We ran transition-state theory on r2SCAN+rVV10 (no better than guessing on published processes) on the initial uptake of Mo(CO)6 after the inhibitor 3-hexyne (100 Pa; a full layer wherever it stays) on bare W(110) versus amorphous Si3N4 with 4.3 NH2 and 4.3 NH per nm² (precursor at 10 Pa) (remark: this method missed its lab check on sticking probabilities; first steps on ideal surfaces, not a film's selectivity; one patch of a glass that a learned potential made; the limits are for a further step that takes 1 s or no time; the slab has a lower form; this approach missed its lab check on selectivity; uptake on W(110) is rough) and found that its lower limit of log10 of the uptake rate on W(110) over that on Si3N4 (250 °C) is -12.8, its lower limit of log10 of the uptake rate on W(110) over that on Si3N4 (350 °C) is -13.2, its upper limit of log10 of the uptake rate on W(110) over that on Si3N4 (250 °C) is -11.1 and its upper limit of log10 of the uptake rate on W(110) over that on Si3N4 (350 °C) is -9.7.